Computed values

Crystal	Space group	Functional	Remark	net magnetic moment μ [Bohr magnetons per atom]
Ca12RuV7O32	P1, triclinic	r²SCAN	the magnetic order is undecided	0.0
BaSrSiS4	P21/m, monoclinic	HSE	-	0.0
LaNiZn	P-62m, hexagonal	r²SCAN+rVV10	-	0.0
Ti7MoS24	Cm	r²SCAN+rVV10	-	0.0
Mg40Zn7SnN32	Imm2	r²SCANh	-	0.0
Pd3Ga7	Im-3m, cubic	r²SCAN	-	0.0
Rb24MgCd7I40	I-4m2, tetragonal	HSEsol	-	0.0
CaRuPF	P4/nmm, tetragonal	r²SCAN	-	0.0